{"formula": "beta-gallium sesquioxide", "case": "Mg_{Ga}–S_{O}, charge +3, at a 6-fold site of Ga and a 3-fold site of O, C1 symmetry, local vibrational mode: the 2nd highest of 2, mainly a stretch of O-S", "xc": "PBEsol at r²SCAN's lattice", "remark": "its lab check passed, but had no case like this; may lie within the host's longitudinal optical band", "mode frequency (harmonic) [1/cm]": 821}
{"formula": "(0001)-oriented β-Si3N4 with 6.0 NH2 and 6.0 NH surface species per nm²", "case": "band of the less bonded N-H stretch of hydrogen-bonded NH2 bonded to Hf and Si (one mode per cell) at the reacting site after the step N-HfCl3* + NH3 → N-HfCl2(NH2)* + HCl (earlier: HfCl4 binds at N-H and loses Cl as HCl), 1.5 nm² supercell", "xc": "PBEsol", "remark": "such values missed their lab check in r2SCAN+rVV10; the product may have lower forms", "harmonic normal-mode frequency [1/cm]": 3396}
{"formula": "a-SiO2 (4.1 OH/nm²)", "case": "band of the C-C stretch of CH bonded to two C and Hf (2 modes per cell) at the reacting site after the step O-H* + (O)2Hf(C5H5)(NMe2)* → (O)3Hf(C5H5)* + HNMe2 (earlier: HfCp(NMe2)3 binds at O-H and loses NMe2 as HNMe2, then the grafted group loses NMe2 as HNMe2 to another O-H), 1.5 nm² supercell", "xc": "PBEsol", "remark": "such values missed their lab check in r2SCAN+rVV10; one small patch, and a learned potential made the glass; the product may have lower forms", "harmonic band position averaged over modes with intensities as weights [1/cm]": 1373}
{"formula": "a-HfO2 (6.7 OH/nm²)", "case": "band of the O-H stretch of OH bonded to two Hf (one mode per cell) at the reacting site before the step O-H* + SiMe3(NMe2) → O-SiMe3* + HNMe2, 1.2 nm² supercell", "xc": "PBEsol", "remark": "such values missed their lab check in r2SCAN+rVV10; one small patch, and a learned potential made the glass", "harmonic normal-mode frequency [1/cm]": 3752}
{"formula": "bare Mo(110)", "case": "band of the symmetric C-H stretch of CH3 bonded to C (one mode per cell) at the reacting site after the step Pt(MeCp)Me3 → Pt(MeCp)Me2* + Me*, 1.1 nm² cell", "xc": "r²SCAN+rVV10", "remark": "such values missed their lab check in r2SCAN+rVV10; other bonds also changed, which the equation doesn't show; the product may have lower forms", "harmonic normal-mode frequency [1/cm]": 2967, "anharmonicity-corrected wavenumber (Morse model) [1/cm]": 2833, "harmonic wavenumber ν̃ of the deuterated analogue (D instead of H) [1/cm]": 2136}
{"formula": "diamond-cubic Ge", "sg": "Fd-3m", "case": "B on Ge's site next to Bi on Ge's site, at the measured lattice, charge 0, C3v symmetry, local vibrational mode: the 2nd highest of 2", "xc": "RPBE", "harmonic mode frequency ω (64-site supercell, Brillouin zone sampled at one point) [1/cm]": 484}
{"formula": "hexagonal lanthanum sesquioxide", "case": "Al_{La}–Si_{La}, charge -1, C1 symmetry, local vibrational mode: the 7th highest of 7, mainly a stretch of O-Si", "xc": "r2SCAN", "remark": "its lab check passed, but had no case like this; the structure may be metastable in r2SCAN; may lie within the host's longitudinal optical band", "mode frequency (harmonic) [1/cm]": 569, "harmonic wavenumber for ²⁸Si → ³⁰Si isotopic substitution at the Si atom of the defect [1/cm]": 565, "harmonic frequency ω with an O atom 1.78 Å away from the defect's Si labeled as ¹⁸O instead of ¹⁶O [1/cm]": 558}
{"formula": "c-boron monoarsenide", "case": "Si_{As}–H_{i}, charge 0, Cs symmetry, local vibrational mode: the 4th highest of 9", "xc": "r2SCAN", "mode frequency (harmonic) [1/cm]": 782, "harmonic wavenumber for ²⁸Si → ³⁰Si isotopic substitution at the Si atom of the defect [1/cm]": 778}
{"formula": "H-terminated Si0.5Ge0.5(100)-(2×1) (one H per dimer atom)", "case": "band of the C-H stretch of CH2 bonded to C and N (the higher in wavenumber of 2 such; 2 modes per cell) at the reacting site after the step Si-H* + Hf(NEtMe)4 → Si-Hf(NEtMe)3* + HNEtMe, 1.2 nm² supercell", "xc": "rev-vdW-DF2", "remark": "one random arrangement of the alloy; the product may have lower forms", "harmonic band position averaged over modes with intensities as weights [1/cm]": 2952}
{"formula": "pristine Ru(0001) slab", "case": "band of the antisymmetric N-C stretch of CH3 bonded to N (mixed with the rock of CH3 bonded to N; one mode per cell) at the reacting site before the step NMe2* + H* → HNMe2 (earlier: HNMe2 dissociates at a bond to H), 1.0 nm² supercell", "xc": "PBEsol", "remark": "such values missed their lab check in r2SCAN+rVV10", "harmonic normal-mode frequency [1/cm]": 1130}
{"formula": "hydroxylated α-Al2O3(0001) surface with 15.3 bridging OH groups per nm²", "case": "band of the rock of CH2 bonded to C and Zn (one mode per cell) at the reacting site after the step O-SiMe3* + ZnEt2 → O-ZnEt* + SiMe3Et (earlier: SiMe3(NMe2) binds at O-H and loses NMe2 as HNMe2), 1.4 nm² supercell", "xc": "rev-vdW-DF2", "remark": "such values missed their lab check in r2SCAN+rVV10; the product may have lower forms", "harmonic normal-mode frequency [1/cm]": 619}
{"formula": "zinc blende aluminium arsenide", "case": "C_{As}–V_{As}, charge 0, Cs symmetry, local vibrational mode: the highest of 11 found about its light atoms, mainly a stretch of Al-C", "xc": "RPBE at r²SCAN's lattice", "remark": "the defect has a further local mode, which wasn't calculated", "harmonic mode frequency ω (64-site supercell, Brillouin zone sampled at one point) [1/cm]": 693}